First-principles data

We ran HISS on interstitial hydrogen near the interface between nitrided SiO₂ and 4H-SiC(112̄0) (1.4 Å into the amorphous SiO2 from interface 1, bonded to 1 N at charge +1, bonded to 1 Si at charge -1, Fermi level at the VBM of 4H-SiC, against H2 molecules) (remark: one site in one model; its depth differs with its charge; not checked against measurements) and found that its ΔE_f, charge state +1 is -1.78 eV.
When the aqueous cleavage of the Si-Si bond of SiH(SiH3)2-SiH3 (a cluster model of silicon) by OH⁻ (4 further explicit waters, etchant at 1 mol/L, associative path) is calculated with LC-ωPBE-D3(BJ)/SMD//B3LYP-D4 (remark: this method missed its lab check), the Gibbs free energy barrier at 25 °C (largest rise from the reactants or any preceding minimum) is 75.6 kJ/mol and the log10 of the per-bond transition state theory rate in s⁻¹ at 25 °C in 1 M etchant is -0.5.
We ran PBEsol on r²SCAN geometries on Ga dissolved interstitially in a-SiCN:H with 21% H (defect charge +3, E_F at mid-gap, mean over cells (lowest-energy site in each)) (remark: not checked against measurements; the glass is a bond-switching model; the guest binds to a flaw of the glass in some cells; the glass settled further in some cells) and found that its E_sol (ref. bulk Ga) is 3.38 eV and its solution energy referenced to the isolated Ga atom is 0.32 eV.
We ran PBEsol on HSE06 geometries on the complex formed by Zr-site Ge and Zr-site Ga (Ge_Zr–Ga_Zr) in monoclinic ZrO₂ [P2₁/c, monoclinic] (charge 0, spin 1/2, about C1 symmetry, nucleus: Ge with 6 O at 1.87 to 2.00 Å, part of the defect, 1.88 Å from the atom with the most spin) (remark: a lower, rearranged state exists; the isotropic part lacks core polarization) and found that its isotropic ⁷³Ge hyperfine constant is 10.3 MHz and its ⁷³Ge axial hyperfine parameter b (defined by A∥ = a + 2b) is 0.19 MHz.